Computed values

Zn2SeTe (space group R3m), +2% uniaxial strain along [0001]
functional: r²SCAN
wavenumber of the lowest-lying optical phonon at the Brillouin zone centre (negative if imaginary): 50.56 1/cm